Computed values

We ran rev-vdW-DF2 on adsorbed CH4 on Ru(10-15) and found that its zero-point energy change on adsorption is 0.01 eV, its net Bader charge on the adsorbate is 0.02 e, its work function change on adsorption (one adsorbate per 1.35 nm²) is -0.34 eV and its highest harmonic wavenumber of the adsorbate is 3070 cm-1.
When heavily aluminum-doped Si3Ge (P-4m2) with 4.17% silicon-site substitution (1.5×10²¹ cm⁻³) (ordered alloy, periodic array of neutral dopants, site beside 2 Si and 2 Ge, at the undoped r2SCAN lattice, site symmetry mm2, no spin-orbit coupling) is calculated with r2SCAN (remark: the same calculation in HSE06 missed its lab check; another form is close in energy, and other methods may prefer it), the optical effective mass along c (undoped host with as many holes in rigid bands) is 0.374 m_e and the optical effective mass perpendicular to c (undoped host with as many holes in rigid bands) is 0.373 m_e.